formula, symmetry, case, method, remark, result
platinum dialuminide, "Fm-3m, No. 225", "fluorite-type structure, in tension along [210], other stresses relaxed", r2SCAN meta-GGA, past the first instability in r2SCAN, volume change at 10% tensile strain 2.8 %; volume change at 12.5% tensile strain 3.5 %; volume change at 15% tensile strain 4.2 %; volume change at 17.5% tensile strain 5.2 %; volume change at 20% tensile strain 6.2 %; volume change at 22.5% tensile strain 7.2 %
amorphous In-Zn oxide (In:Zn = 5:1), -, "O atom (neighbours Zn at 1.94 Å (which has 4 O), Zn at 1.98 Å (4 O), In at 2.21 Å (6 O), In at 2.26 Å (5 O); 2.57 Å from the defect) at interstitial H (charge -1; as H on metal; nearest metals Zn at 1.7 Å, In at 2.0 Å, Zn at 2.5 Å, Zn at 3.2 Å and In at 3.3 Å)", HSE06 ΔSCF on r2SCAN geometries, "not checked against measurements; a learned potential made the glass; usually not the lowest form at this charge; without the cell's charged background, about 0.2 eV higher per unit of positive charge", O 1s BE shift vs. mean O BE of the defect-free film -0.30 eV
diamond cubic silicon, "Fd-3m, No. 227", "calcium interstitial (Ca_i), charge 0, spin 1, about C3v symmetry, nucleus: Si with 4 Si at 2.33 to 2.49 Å and 1 Ca at 2.82 Å, 2.82 Å from the atom with the most spin, mean of 3 alike", DD-PBE0 on HSE06 geometries, probably depends on the cell's size, Voronoi spin population of the atom 0.068 electrons
MgSe2Zn, "P-4m2, No. 115", "lithium substituting for magnesium (LiMg), an ordered alloy, with the pure elements as reservoirs", r2SCAN+rVV10 with HSE06 band edges, not checked against measurements, formation energy with the Fermi level at midgap 0.92 eV; most stable charge state with the Fermi level at midgap -1 e
(10-16)[1-210] symmetric tilt GB in hcp Zr, -, -, r2SCAN meta-GGA, -, shortest Zr-Zr contact 2.87 Å
amorphous In-Ga-Zn oxide (In:Ga:Zn = 10:1:1), -, "In atom (bonded to 5 O; 3.89 Å from the defect) at interstitial H (charge -1; as H on metal; nearest metals Zn at 1.9 Å, Ga at 2.0 Å, In at 2.1 Å, In at 3.1 Å and In at 3.1 Å)", r2SCAN meta-GGA, "not checked against measurements; a learned potential made the glass; usually not the lowest form at this charge; without the cell's charged background, about 0.2 eV higher per unit of positive charge; with the core hole its sign may differ", "ΔE_B(In 1s, initial state) with respect to the pristine-film In average -0.17 eV; initial-state indium 1s core-electron binding energy minus that of the same atom without the defect -0.10 eV"
clean MgO(100), -, "surface Mg atom (bonded to 5 O, and to F of the adsorbate; 0.1 Å above the adsorbate-free surface's top heavy atom; one of 2 alike) beside intact adsorbed ClF3, coverage 0.71 per nm²", PBEsol ΔSCF on r2SCAN+rVV10 geometries, "its lab check passed, but had no case like this; at best metastable, as a reacted form is lower", ΔE_B(Mg 2p3/2) relative to the substrate line 0.68 eV
reaction MoCp2Cl2(g) + 10/3 N2O(g) → Mo(s) + 4/3 CpH(g) + 10/3 CO(g) + 10/3 N2(g) + 2 HCl(g), -, -, ωB97M(2) with measured sublimation enthalpies, the same calculation in ωB97M-V missed its lab check, reaction enthalpy at 298 K -6.35 eV
"hydroxylated α-Al2O3(0001), with 15.3 bridging OH per nm²", -, "reaction O-H* + AsCl3 → O-AsCl2* + HCl (first ligand exchange), 1.37 nm² cell", HSE06-D3(BJ)//r2SCAN+rVV10, r2SCAN+rVV10 missed its lab check on barriers, "E_a (from the adsorbed state) 0.42 eV; energy of the transition state with respect to the infinitely separated reactants -0.53 eV; reverse energy barrier from the product state before desorption 0.51 eV; overall barrier for reaction and desorption, taken as the largest uphill energy difference from any earlier to any later state 0.55 eV"
rutile titania, -, "palladium substituting for titanium (PdTi), net spin 1 μB at charge +1 and 0 μB at charge 0", DD-r2SCAN, the same atoms are lower as another defect; depends on the cell's size; such values missed their lab check, vertical emission energy for recombination of a conduction band electron with the defect in charge state +1 2.05 eV
antiparallel bilayer of CdI2-type PbCl2 midway between AbC AcB and AbC BaC stacking, -, "sites lettered from the bottom, anions in capitals", r2SCAN+rVV10, not checked against measurements, E_tot − E_tot(AbC AcB stacking) 28.38 meV per unit cell; interlayer gap Δz between the interfacial atomic planes 2.915 Å
reduced-density amorphous InGaZnO4 (ρ = 5.24 g cm⁻³), -, O atom (of those within 4 Å) whose 1s level changes most at an O vacancy (charge 0), LAK with a full core hole on r2SCAN geometries, such values missed their lab check; a learned potential made the glass; some sites aren't minima in HSE06; some sites include a lasting rearrangement of the glass, "arithmetic mean of the oxygen K-edge onsets of 33 sites (defined at 0.25 Mb, 1 eV spectral broadening, energy axis calibrated with the measured ZnO peak) 531.69 eV; photon energy at which the O K-edge absorption cross-section rises to 0.25 Mb (lowest of 33 sites, 1 eV broadening, calibrated on the experimental ZnO peak) 530.40 eV; highest site-resolved O K-edge NEXAFS onset (33 sites, threshold of 0.25 Mb, spectra broadened by 1 eV and calibrated to the experimental peak of ZnO) 532.35 eV; spread (1 s.d.) of the X-ray absorption onset at the oxygen K edge among 33 sites 0.51 eV; site-averaged oxygen K-edge X-ray absorption onset for the 4 atoms bound to 1 gallium and 2 zinc (taken at 0.25 Mb after 1 eV broadening and calibration to the experimental peak of ZnO) 531.88 eV; site-averaged oxygen K-edge X-ray absorption onset for the 3 atoms bound to 1 gallium and 3 zinc (taken at 0.25 Mb after 1 eV broadening and calibration to the experimental peak of ZnO) 532.17 eV"
amorphous InZnO_x (In/Zn = 2/1), -, "14 O atoms (those within 4 Å of the defect) at an O vacancy (charge +2; the missing O was bonded to 3 In and 1 Zn; nearest metals Zn at 2.0 Å, In at 2.4 Å, In at 2.5 Å, In at 2.6 Å and In at 3.3 Å)", r2SCAN meta-GGA, "not checked against measurements; a learned potential made the glass; without the cell's charged background, about 0.2 eV higher per unit of positive charge", mean initial-state chemical shift in O 1s binding energy with respect to the same sites in the defect-free host 0.30 eV
β-Si3N4(0001) surface with 6.0 NH2 and 6.0 NH groups per nm², -, "etch step (*N)2(*NH)Si(NH2) + HF(g) + H2O(g) → (*N)2SiF(NH2)···*NH2 + H2O(g) (HF adding across the Si-N back bond (to *NH), with H2O as the proton's relay), 1.50 nm² cell", r2SCAN+rVV10, this method missed its lab check on barriers; a lower path may exist, intrinsic activation energy (relative to the adsorbed reactant) 1.31 eV; E_TS relative to the separated reactants -0.19 eV; reverse barrier from an intermediate 0.63 eV
product complex of the gas-phase abstraction Ni(tmeda)Cl2 + Cl → Ni(CH3N(CH2)CH2CH2N(CH3)CH3)Cl2 + HCl, -, doublet; tmeda: tetramethylethylenediamine, PW6B95-D3(BJ)//ωB97X-D3(BJ), not checked against measurements; spin-contaminated, ΔH(298 K) relative to separated reactants -129.1 kJ mol⁻¹
F interstitial in amorphous In-Ga-Zn-O (In:Ga:Zn = 4:1:1), -, mean over sites, HSE06 (relaxed in HSE06) + transition-state theory with r2SCAN prefactors, a learned potential made the glass; not checked against measurements; a lower hop is often missed; one hop doesn't show how mobile it is, "log10 of the lowest-barrier F jump rate, s⁻¹, charge state -1, T = 100 °C -0.4; log10 of the lowest-barrier F jump rate, s⁻¹, charge state -1, T = 250 °C 3.4; log10 of the lowest-barrier F jump rate, s⁻¹, charge state -1, T = 400 °C 5.5"
the reaction OC(O)CC(O)O* → CC(O)O* + CO2* on Pt(111), -, -, harmonic transition-state theory on rev-vdW-DF2, this method missed its lab check on barriers, "log10 k_f(200 °C) in s⁻¹ 6.1; log10 k_f(300 °C) in s⁻¹ 7.4; log10 k_f(400 °C) in s⁻¹ 8.4; log10 of the reverse rate coefficient in s⁻¹ per surface site at 300 °C, for unit coverages of the reacting species -3.1"
"P42/nmc tetragonal ZrO2, Ga on 6.25% of cation sites, compensating O vacancies on 1.56% of O sites", -, "clamped to the polar phase's (001) plane at -3% biaxial strain, in its own lowest orientation, one quasi-random Zr30Ga2O63 cell", DFT (PBEsol), the same calculation in r2SCAN+rVV10 missed its lab check, relative energy with respect to the ferroelectric Pca2_1 film -38.6 meV per formula unit
"substitutional nitrogen (N_O) near the interface in an amorphous Al2O3-on-In3GaZn2O8 stack, both layers amorphous", -, 0.1 Å into the amorphous In3GaZn2O8 from interface 1, HISS, one site in one model; shallow levels aren't counted; includes a wider rearrangement of the stack; a more oxidized form may be more stable; its depth differs with its charge, stable charge state at the a-In3GaZn2O8 VBM 5 e; stable charge state with the Fermi level at the conduction band minimum of a-In3GaZn2O8 -1 e
"hydroxylated rutile SnO2(110), with 4.7 terminal OH and 4.7 bridging OH per nm²", -, "reaction O-H* + Hf(NMe2)4 → O-Hf(NMe2)3* + HNMe2 (first ligand exchange), 1.29 nm² cell", rev-vdW-DF2//r2SCAN+rVV10, "r2SCAN+rVV10 missed its lab check on barriers; charge probably enters the slab's conduction band, so it's sensitive to the k-mesh and method; no saddle was found; sensitive to the slab's thickness", "energetic span of the reaction path, desorption included (largest rise from any state to a later one) 0.26 eV"
elementary step OC(O)CFO* + * → CFO* + CO2* on Ir(100), -, -, r2SCAN+rVV10//rev-vdW-DF2, not checked against measurements, reaction energy at infinite separation of the adsorbed species -1.08 eV
A-type lanthanum(III) oxide, -, strontium substituting for lanthanum (SrLa), DD-RSH-CAM, -, off-centre displacement of the Sr atom at charge +2 0.19 Å
HZO, "Pc, No. 7", "nitrogen substituting for oxygen (NO), on the O site with 2 Hf + 1 Zr neighbours at a mean 2.11 Å, net spin 1 μB at charge +2 and 0 μB at charge +1, in a metastable form at charge +1", r2SCAN meta-GGA, "the host also self-traps holes; such barriers missed their lab check, and real ones can be far lower", hole capture barrier from Marcus theory (initial charge state +1) 0.01 eV
the reaction TiCp2(NH)* + H* → TiCp(NH)* + CpH* on N/Ti-terminated TiN(100), -, -, rev-vdW-DF2, "this method missed its lab check; only an estimate, as no saddle converged", E_a relative to separately adsorbed reactants 0.71 eV